According to r2SCAN, hexagonal InGaS3 (space group P61, hexagonal) has a ρ of 3.89 g/cm^3, a signed distance to the hull of all other phases (positive above) of -9 meV/atom and a cohesive energy of the solid of 3.60 eV per atom.

At the r2SCAN level, monoclinic SrHfGeO5 (space group C2/c, monoclinic) shows a ρ of 6.22 g/cm^3, a signed distance to the hull of all other phases (positive above) of -16 meV/atom and a cohesive energy of the solid of 6.30 eV per atom.

According to r2SCAN, BaAu2P4 (space group Fddd) has a ρ of 6.67 g/cm^3, a signed distance to the hull of all other phases (positive above) of -40 meV/atom and a cohesive energy of the solid of 3.79 eV per atom.

At the r2SCAN level, monoclinic Ba2ZnO3 (space group C2/c, monoclinic) shows a ρ of 6.16 g/cm^3, a signed distance to the hull of all other phases (positive above) of -28 meV/atom and a cohesive energy of the solid of 4.78 eV per atom.

According to r2SCAN+rVV10, tetragonal KCuTe2 (space group P4/nmm, tetragonal) has a ρ of 5.19 g/cm^3, a signed distance to the hull of all other phases (positive above) of 12 meV/atom, a cohesive energy of the solid of 3.08 eV per atom and a DOS at the Fermi level of 0.42 per eV per atom.

According to r2SCAN, hexagonal LaRh3 (space group P63/mmc, hexagonal) has a ρ of 10.28 g/cm^3, a signed distance to the hull of all other phases (positive above) of -5 meV/atom, a cohesive energy of the solid of 5.60 eV per atom and a DOS at the Fermi level of 0.86 per eV per atom.

At the r2SCAN level, orthorhombic Hf2TiCo2Si3 (space group Cmcm, orthorhombic) shows a ρ of 8.65 g/cm^3, a signed distance to the hull of all other phases (positive above) of 23 meV/atom, a cohesive energy of the solid of 5.90 eV per atom and a DOS at the Fermi level of 0.57 per eV per atom.

At the r2SCAN level, Ti8N5 (space group C2/m) shows a ρ of 4.99 g/cm^3, a signed distance to the hull of all other phases (positive above) of 14 meV/atom, a cohesive energy of the solid of 6.34 eV per atom and a DOS at the Fermi level of 0.43 per eV per atom.

At the r2SCAN+rVV10 level, monoclinic C6O2N4F6 (space group P21/c, monoclinic) shows a ρ of 2.19 g/cm^3, a signed distance to the hull of all other phases (positive above) of 340 meV/atom and a cohesive energy of the solid of 5.00 eV per atom.

According to r2SCAN, monoclinic NiFe2Se4 (space group C2/m, monoclinic) has a ρ of 6.25 g/cm^3, a signed distance to the hull of all other phases (positive above) of 98 meV/atom, a cohesive energy of the solid of 3.75 eV per atom and a DOS at the Fermi level of 0.36 per eV per atom.

At the r2SCAN level, Mg2IrAl (space group P63/mmc) shows a ρ of 6.42 g/cm^3, a signed distance to the hull of all other phases (positive above) of -33 meV/atom, a cohesive energy of the solid of 4.10 eV per atom and a DOS at the Fermi level of 0.54 per eV per atom.

According to r2SCAN, Ge2Te3 (space group C2/m) has a ρ of 4.59 g/cm^3, a signed distance to the hull of all other phases (positive above) of 20 meV/atom and a cohesive energy of the solid of 2.95 eV per atom.

At the r2SCAN level, α-CdP2 shows a ρ of 4.13 g/cm^3, a signed distance to the hull of all other phases (positive above) of -45 meV/atom and a cohesive energy of the solid of 2.82 eV per atom. In the lab, it shows a density of 4.19 g/cm³ (α, single crystal, directly measured density).

According to r2SCAN, tetragonal Mg2ZnO3 (space group I4/mmm, tetragonal) has a ρ of 4.76 g/cm^3, a signed distance to the hull of all other phases (positive above) of 32 meV/atom and a cohesive energy of the solid of 4.73 eV per atom.

According to r2SCAN, monoclinic AgZnGaTe3 (space group Cm, monoclinic) has a ρ of 5.77 g/cm^3, a signed distance to the hull of all other phases (positive above) of 17 meV/atom and a cohesive energy of the solid of 2.73 eV per atom.

According to r2SCAN+rVV10, trigonal Mg2ZnP2 (space group P3m1, trigonal) has a ρ of 3.22 g/cm^3, a signed distance to the hull of all other phases (positive above) of 12 meV/atom and a cohesive energy of the solid of 3.12 eV per atom.

According to r2SCAN, triclinic Y3CuO6 (space group P-1, triclinic) has a ρ of 5.50 g/cm^3, a signed distance to the hull of all other phases (positive above) of 20 meV/atom and a cohesive energy of the solid of 6.40 eV per atom.

At the r2SCAN+rVV10 level, pyrite-type RuS2 shows a ρ of 6.19 g/cm^3, a signed distance to the hull of all other phases (positive above) of -468 meV/atom and a cohesive energy of the solid of 5.02 eV per atom. As measured, RuS2 (Pa-3) has a density of 6.22 g/cm³ (laurite, from X-ray cell) and a cohesive energy of 4.88 eV per atom.

At the r2SCAN level, tetragonal Rb3Nb(O2)4 (space group I-42m, tetragonal) shows a ρ of 3.95 g/cm^3, a signed distance to the hull of all other phases (positive above) of 80 meV/atom and a cohesive energy of the solid of 4.14 eV per atom.

At the r2SCAN+rVV10 level, RaGaAlSe4 (space group P4/nbm) shows a ρ of 5.07 g/cm^3, a signed distance to the hull of all other phases (positive above) of 6 meV/atom and a cohesive energy of the solid of 4.11 eV per atom.

At the r2SCAN level, orthorhombic Hf3GeN (space group Cmcm, orthorhombic) shows a ρ of 12.85 g/cm^3, a signed distance to the hull of all other phases (positive above) of -21 meV/atom, a cohesive energy of the solid of 6.83 eV per atom and a DOS at the Fermi level of 0.40 per eV per atom.

According to r2SCAN+rVV10, orthorhombic Ba4In6O13 (space group Iba2, orthorhombic) has a ρ of 6.69 g/cm^3, a signed distance to the hull of all other phases (positive above) of 39 meV/atom and a cohesive energy of the solid of 4.95 eV per atom.

According to r2SCAN+rVV10, Mg3MoO6 (space group R3) has a ρ of 4.24 g/cm^3, a signed distance to the hull of all other phases (positive above) of 43 meV/atom and a cohesive energy of the solid of 5.54 eV per atom.

At the r2SCAN+U level, monoclinic Ca2NiCoSi4O12 (space group C2, monoclinic) shows a ρ of 3.78 g/cm^3 and a signed distance to the hull of all other phases (positive above) of 0 meV/atom.